Calculated properties

According to MACE-MPA-0 (machine-learned potential), GaOTi₃ in Cmcm, no. 63 has a bulk modulus of 164 GPa. At the PBEsol level, the (100) surface of ThOsSi3 in I4mm (10.5 Å film) shows a surface energy of 1.7 J/m2. At the r2SCAN level, the FeNi₄Pt₃ (010) surface in Immm, no. 71 (9.4 Å slab) shows a surface energy of 2.3 J/m2. At the r2SCAN level, Cl₉Cs₅Nb₂S₄ in Immm, no. 71 shows a computed widest gap near the Fermi level of 1.958 eV and a computed gap between filled and empty levels of 1.958 eV. At the PBEsol level, the Rh₂Sn (001) surface in Pnma, no. 62 (16.0 Å slab) shows a work function of 4.6 eV. At the rVV10 level, As₂CV₂ in R-3m, no. 166 shows a volume of 15 Å³/atom. At the PBEsol level, the neutral cobalt vacancy (V_{Co}) in a sheet of ClCoF (36-atom host supercell) shows a net spin moment of the cell of 35 μB and a largest spin moment on one atom of 2.610 μB. According to PBEsol, CuScY in P4/nmm, no. 129 has a formation energy of -0.1 eV/atom. According to PBEsol, AlOSc₃ in Pm-3m, no. 221 has a density of states within about 0.4 eV of the Fermi level of 0.640 states/eV per atom. At the PBEsol level, Ag₃CoCu₂ in C2/m, no. 12 shows a density of states within about 0.2 eV of the Fermi level of 0.764 states/eV per atom, a spin polarisation near the Fermi level of -61.52 % and a largest spin moment on one atom of 1.552 μB. At the HISS level, the (100) surface of Sc4CNO2 in I4/mmm (6.7 Å film) shows a density of states within about 0.2 eV of the Fermi level of 0.177 states/eV per atom. At the HSE06 level, silver dichromate (Ag₂Cr₂O₇) in C2/m, no. 12 shows a computed widest gap near the Fermi level of 1.987 eV and a computed gap between filled and empty levels of 1.987 eV. According to PET-MAD-S 1.6 (machine-learned potential), As₃Bi₂Ga₁₂In₆Sb₁₃ in P3, no. 143 (two widely spaced dopants) has an interaction energy of the pair (negative for attraction) of -0.034 eV. According to PBEsol, Cr substituting for Si in Lu2Si2O7 in C2/m (1 in 6) (remark: doubtful: two programs disagree under PBEsol) has a largest spin moment on one atom of 1.536 μB. According to HSE06, the BiPd₃ (100) surface in Pmma, no. 51 (16.4 Å slab) has a density of states within about 0.2 eV of the Fermi level of 0.380 states/eV per atom. According to PBEsol, substitutional zirconium on the tin site (Zr_{Sn}) in chalcopyrite cadmium tin arsenide (substitution level 1/8) has a substitution energy of -0.4 eV.